Computed values

Formula & Symmetry & Case & Method & Strain energy Es [meV per atom] & Mean in-plane normal stress in the tension-positive convention [GPa] \\
\hline
CsBrF6 (cesium hexafluorobromate) & R-3m & (11-20)-plane biaxial strain: +1.5% & r2SCAN & 0.570 & 0.313 \\